A defect pair of a C-site vacancy and a N-for-C substitution in 3C-silicon carbide (3C polytype, charge 0, spin 1/2, about Cs symmetry, nucleus: C with 4 Si at 1.87 to 1.90 Å, 1.87 Å from the atom with the most spin, mean of 2 alike) was studied in DD-PBE0 on HSE06 geometries, where its ¹³C Fermi contact term a equals 25.6 MHz, its dipolar ¹³C hyperfine coupling constant T (A∥ = a_iso + 2T) equals 5.56 MHz and its Voronoi spin population of the atom equals 0.056 electrons.
Mg on C's site in C (Fd-3m) (charge +1, spin 3/2, about Td symmetry, nucleus: C with 3 C at 1.49 Å and 1 Mg at 1.87 Å, with the most spin, mean of 4 alike) was studied in PBEsol on HSE06 geometries, where its ¹³C Fermi contact term a equals 11.4 MHz, its dipolar ¹³C hyperfine coupling constant T (A∥ = a_iso + 2T) equals 15.8 MHz and its Voronoi spin population of the atom equals 0.385 electrons.